crystal, space group, functional, result
Ba4 Ga1 O8 Sb1, "Cmmm, No. 65", DFT (r2SCAN), Sb 5s orbital occupancy per atom 0.7; normalized first moment of the occupied Sb 5s projected density of states about the VBM -7.75 eV; Sb 5p orbital occupancy per atom 1.1; normalized first moment of the occupied Sb 5p projected density of states about the VBM -4.32 eV; O 2p orbital occupancy per atom 5.2; normalized first moment of the occupied O 2p projected density of states about the VBM -1.61 eV
Br5 Ce4 Rh1, "C2/m, No. 12", r2SCAN+U, Br 4p orbital occupancy per atom 5.3; centre of gravity of the occupied Br 4p states with respect to the Fermi energy -4.88 eV
Ba1 Br6 Sn1 Sr1, "P4_2nm, No. 102", r2SCAN+rVV10, Ba 5p orbital occupancy per atom 6.0; normalized first moment of the occupied Ba 5p projected density of states about the VBM -11.87 eV; Sn 5s orbital occupancy per atom 2.0; normalized first moment of the occupied Sn 5s projected density of states about the VBM -4.63 eV; Sn 5p orbital occupancy per atom 1.4; Br 4p orbital occupancy per atom 5.7
Mg4 N12 P6 S1, "I-43m, No. 217", DFT (r2SCAN), P 3p orbital occupancy per atom 1.4; normalized first moment of the occupied P 3p projected density of states about the VBM -6.48 eV; N 2p orbital occupancy per atom 4.5; normalized first moment of the occupied N 2p projected density of states about the VBM -3.10 eV; S 3p orbital occupancy per atom 5.5; normalized first moment of the occupied S 3p projected density of states about the VBM -1.16 eV
Ag1 Al3 Gd2, "R-3m, No. 166", DFT (r2SCAN), Al 3p orbital occupancy per atom 2.3; centre of gravity of the occupied Al 3p states with respect to the Fermi energy -2.92 eV
Ag1 F6 Li1 Pb2, "R-3, No. 148", DFT (r2SCAN), F 2p orbital occupancy per atom 5.7; normalized first moment of the occupied F 2p projected density of states about the VBM -3.34 eV
O3 Po1 Sr1, "P2_1/c, No. 14", DFT (r2SCAN), Po 6p orbital occupancy per atom 1.9; normalized first moment of the occupied Po 6p projected density of states about the VBM -3.74 eV; O 2p orbital occupancy per atom 5.1; normalized first moment of the occupied O 2p projected density of states about the VBM -1.87 eV
AgZn8Ga5, I-4, DFT (r2SCAN), Ag 4d orbital occupancy per atom 9.8; centre of gravity of the occupied Ag 4d states with respect to the Fermi energy -5.21 eV; Zn 3d orbital occupancy per atom 10; centre of gravity of the occupied Zn 3d states with respect to the Fermi energy -7.85 eV; Ga 4s orbital occupancy per atom 1.4; centre of gravity of the occupied Ga 4s states with respect to the Fermi energy -6.51 eV
LaSi3N5, P212121, DFT (r2SCAN), N 2p orbital occupancy per atom 4.5; normalized first moment of the occupied N 2p projected density of states about the VBM -3.13 eV
C8H20NiO4P2S4, "P2_1/c, No. 14", r2SCAN+rVV10, Ni 3d orbital occupancy per atom 8.8; normalized first moment of the occupied Ni 3d projected density of states about the VBM -0.96 eV; H 1s orbital occupancy per atom 0.7; normalized first moment of the occupied H 1s projected density of states about the VBM -5.85 eV; C 2p orbital occupancy per atom 3.0; normalized first moment of the occupied C 2p projected density of states about the VBM -5.95 eV
Eu1 I1 K2 O6, "Fm-3m, No. 225", DFT (r2SCAN), K 3p orbital occupancy per atom 6.0; normalized first moment of the occupied K 3p projected density of states about the VBM -11.57 eV; Eu 5d orbital occupancy per atom 1.3; normalized first moment of the occupied Eu 5d projected density of states about the VBM -3.17 eV; Eu 4f orbital occupancy per atom 6.2; normalized first moment of the occupied Eu 4f projected density of states about the VBM -1.10 eV
Ir1 La4 S1 Se2, "P2/m, No. 10", r2SCAN+rVV10, La 5d orbital occupancy per atom 2.0; centre of gravity of the occupied La 5d states with respect to the Fermi energy -2.95 eV; La 4f orbital occupancy per atom 0.2; centre of gravity of the occupied La 4f states with respect to the Fermi energy -2.52 eV; Ir 5d orbital occupancy per atom 8.0; centre of gravity of the occupied Ir 5d states with respect to the Fermi energy -2.58 eV
La2Au3Zn5, Ibam, DFT (r2SCAN), La 5d orbital occupancy per atom 2.5; centre of gravity of the occupied La 5d states with respect to the Fermi energy -2.43 eV; La 4f orbital occupancy per atom 0.2; centre of gravity of the occupied La 4f states with respect to the Fermi energy -1.87 eV; Au 5d orbital occupancy per atom 9.7; centre of gravity of the occupied Au 5d states with respect to the Fermi energy -4.98 eV
C2 Li1 Lu1 N4, "Pbcn, No. 60", DFT (r2SCAN), Lu 5d orbital occupancy per atom 1.3; normalized first moment of the occupied Lu 5d projected density of states about the VBM -4.28 eV; Lu 4f orbital occupancy per atom 14; normalized first moment of the occupied Lu 4f projected density of states about the VBM -2.95 eV; C 2p orbital occupancy per atom 1.9; normalized first moment of the occupied C 2p projected density of states about the VBM -4.94 eV
Pd6 Sb1 Sn1 Te1, "I4mm, No. 107", DFT (r2SCAN), Te 5p orbital occupancy per atom 4.0; centre of gravity of the occupied Te 5p states with respect to the Fermi energy -4.24 eV
Yb3Ag2Al7, R-3m, DFT (r2SCAN), Al 3p orbital occupancy per atom 2.2; centre of gravity of the occupied Al 3p states with respect to the Fermi energy -3.23 eV
C10H12N2O6SZn, "C2/c, No. 15", r2SCAN+rVV10, C 2p orbital occupancy per atom 2.8; normalized first moment of the occupied C 2p projected density of states about the VBM -4.72 eV; O 2p orbital occupancy per atom 5.0; normalized first moment of the occupied O 2p projected density of states about the VBM -3.24 eV; S 3p orbital occupancy per atom 1.2; normalized first moment of the occupied S 3p projected density of states about the VBM -6.01 eV
Ir1 La3 Si3, "C2/m, No. 12", DFT (r2SCAN), Si 3p orbital occupancy per atom 2.8; centre of gravity of the occupied Si 3p states with respect to the Fermi energy -2.77 eV
Ga2 Ge1 Po1, "I-42d, No. 122", r2SCAN+rVV10, Ga 4s orbital occupancy per atom 1.2; centre of gravity of the occupied Ga 4s states with respect to the Fermi energy -6.63 eV; Ga 4p orbital occupancy per atom 1.9; centre of gravity of the occupied Ga 4p states with respect to the Fermi energy -3.84 eV; Ge 4s orbital occupancy per atom 1.2; centre of gravity of the occupied Ge 4s states with respect to the Fermi energy -8.89 eV
Ba1 Sn3, "P6_3/mmc, No. 194", DFT (r2SCAN), Ba 5p orbital occupancy per atom 6.0; centre of gravity of the occupied Ba 5p states with respect to the Fermi energy -14.19 eV; Sn 5s orbital occupancy per atom 1.6; centre of gravity of the occupied Sn 5s states with respect to the Fermi energy -6.91 eV; Sn 5p orbital occupancy per atom 2.8; centre of gravity of the occupied Sn 5p states with respect to the Fermi energy -2.79 eV
As2 Dy1 K3 S8, "C2/c, No. 15", r2SCAN+rVV10, K 3p orbital occupancy per atom 6.0; normalized first moment of the occupied K 3p projected density of states about the VBM -12.88 eV; Dy 5d orbital occupancy per atom 1.8; As 4s orbital occupancy per atom 1.4; normalized first moment of the occupied As 4s projected density of states about the VBM -12.94 eV; As 4p orbital occupancy per atom 2.7
Cs1 O4 P1 Pb1, "Pnma, No. 62", DFT (r2SCAN), Cs 5p orbital occupancy per atom 5.9; normalized first moment of the occupied Cs 5p projected density of states about the VBM -6.44 eV; Pb 6s orbital occupancy per atom 1.8; normalized first moment of the occupied Pb 6s projected density of states about the VBM -5.10 eV; Pb 6p orbital occupancy per atom 0.9; normalized first moment of the occupied Pb 6p projected density of states about the VBM -2.93 eV
F5 Ge4 O29 Y14, "P1, No. 1", DFT (r2SCAN), O 2p orbital occupancy per atom 4.9; normalized first moment of the occupied O 2p projected density of states about the VBM -1.86 eV; F 2p orbital occupancy per atom 5.6; normalized first moment of the occupied F 2p projected density of states about the VBM -3.88 eV
Mg3 Rh4 Sn1, "P4/mmm, No. 123", DFT (r2SCAN), Rh 4d orbital occupancy per atom 8.7; centre of gravity of the occupied Rh 4d states with respect to the Fermi energy -2.06 eV; Sn 5s orbital occupancy per atom 1.4; centre of gravity of the occupied Sn 5s states with respect to the Fermi energy -8.30 eV; Sn 5p orbital occupancy per atom 2.9; centre of gravity of the occupied Sn 5p states with respect to the Fermi energy -3.89 eV